Calculated properties

[Mn(OH)4(H2O)2]⁻ in aqueous solution, octahedral, S = 2 / B3LYP-D4/C-PCM with no outer waters (remark: a structure keeps a stray imaginary mode) / bond distance between manganese and the hydroxyl oxygen 1.912 Å / bond length R(Mn–OH₂) 2.511 Å